Calculated properties

According to GGA-PBEsol, WRe₃ [P6̄m2, no. 187] has an electronic DOS in a window of about ±0.4 eV centered on the Fermi energy of 0.964 states/eV per atom.